Calculated properties

Calculations on a Si atom (bonded to 2 O at 1.62 to 1.63 Å and 2 Pt at 2.29 to 2.33 Å; 2.1 Å into the amorphous SiO2 from the electrode's outer plane) in a stack of Pt/a-SiO₂/Pt junction with (111)-oriented electrodes with r2SCAN ΔSCF (remark: atoms' shifts narrowly missed their lab check; one small model of the interface; the stack has a lower, rebuilt form; the oxide's binding energies are probably too high) yield a Fermi-level-referenced Si 2p binding energy (calibrated with one measured line) of 100.98 eV. With r2SCAN meta-GGA, we obtain for C on O's site with added H near the interface of amorphous Al2O3 on amorphous InGaZn4O7 (6.6 Å into the amorphous InGaZn4O7 from interface 1) (remark: one site in one model; a metastable level in HSE06; the glass itself may hold the carrier; includes a wider rearrangement of the stack; the same calculation in HSE06 missed its lab check) a (+4/+3) charge transition level above the VBM of amorphous InGaZn₄O₇ of 0.38 eV. Calculations on Ti(CH3)Cp2 adsorbed on Si/Ti-terminated C54-TiSi2(131) (axes a < b < c) with rev-vdW-DF2 (remark: an adsorbate's ring lies on the surface, and has nearly left its metal) yield a smallest bond length between Ti of the adsorbate and Si of the surface of 2.64 Å, a shortest adsorbate-surface Ti-Ti bond length of 3.03 Å, a smallest bond length between C of the adsorbate and Ti of the surface of 2.23 Å, a smallest bond length between H of the adsorbate and Ti of the surface of 2.04 Å, a length of the longest Ti-C bond within the adsorbed species of 2.55 Å and a maximum C-C bond length within the adsorbate of 1.44 Å. With HSE06 on r2SCAN+rVV10 geometries, we obtain for wurtzite-type AlN with lithium substituted on 12.5% and hafnium on 25% of the cation sites (0 GPa, one Al₃₀Hf₁₂Li₆N₄₈ quasirandom supercell, lowest of the unconstrained ferroelectric switching paths found, 48 formula units) (remark: not checked against measurements) an energy barrier to polarisation reversal, ΔEb of 32.3 meV per formula unit. With RPBE//rev-vdW-DF2, we obtain for the reaction HI* → H* + I* on Ru(0001) precovered with 1.3 dmbd per nm² (1.59 nm² cell, dmbd: 2,3-dimethylbutadiene) (remark: the clean surface's value is doubtful; the clean surface's cell may differ in width) a ΔΔE_TS (covered − clean, each vs. gas phase) of 0.41 eV. Calculations on a shorted capacitor of polar (Pca21) Hf0.5Zr0.5O2 (001) on Ti-ended TiN(111) and under Nb-ended NbN(111) (8 cation planes thick, ordered alloy, rock-salt TiN and rock-salt NbN strained to fit the film, abrupt single-domain model, polarization counted from cubic fluorite) with RPBE on r2SCAN+rVV10 geometries (remark: not checked against measurements; an electrode reconstructed; a band edge may be pinned at the Fermi level; electrons in the film probably pin an interface's barrier) yield an average electron barrier of the two contacts, poled up minus poled down of -0.08 eV. With harmonic transition-state theory on rev-vdW-DF2, we obtain for the reaction Ti(NH2)Cp2* + H* → Ti(NH2)(Cp)* + CpH* on N/Ti-terminated TiN(100) (remark: this method missed its lab check on barriers; the saddle is only one stage's, and another may be higher; the barrier may be far too high, as the path may not begin at the reactant's lowest pose; DFT didn't follow the whole path) a log₁₀(k1/s⁻¹), forward step, per site with θ = 1 for each adsorbed reactant, T = 200 °C of 1.9, a log₁₀(k1/s⁻¹), forward step, per site with θ = 1 for each adsorbed reactant, T = 300 °C of 3.8, a log₁₀(k1/s⁻¹), forward step, per site with θ = 1 for each adsorbed reactant, T = 400 °C of 5.0 and a log10 of the reverse rate constant in s⁻¹ at 300 °C, per site at unit coverages of 5.8. With rev-vdW-DF2, we obtain for CO₂ adsorbate on delta-Ni₂Si(100) indexed with b < a < c, Ni termination, precovered with CO at 5.7 nm⁻² (A = 1.05 nm²) a net QTAIM charge on the adsorbate of -0.03 e, an adsorption-induced work function change of -0.06 eV and a largest harmonic frequency of the adsorbed species of 2333 cm⁻¹.